First-principles data

hydrogen-passivated Si(100)-2×1 surface with one hydrogen atom on each dimer atom, etch step (*Si)SiH3 → *SiH + SiH2(g) (SiH2 leaving; once the site has reacted with 2 H2), 1.18 nm² cell
functional: RPBE//r2SCAN+rVV10
remark: r2SCAN+rVV10 missed its lab check on desorption; may include the relief of strain in an etched pit
reaction energy (products separated): 2.02 eV

bcc W(110)/N-terminated NaCl-type TiN(111) (7 atomic layers)/bcc W(110) stack, listed from the bottom up, matched at 10:9:10 surface cells, strained by up to 1.3%, close-packed rows parallel
functional: PBEsol + Landauer transport
remark: the same calculation in r2SCAN missed its lab check on sharp joins of pure metals; an idealized interface
areal resistance: 2.33 fΩ m²
average reflection probability R: 67.6 %
G/A (Landauer): 0.2901 ×10¹⁵ S/m²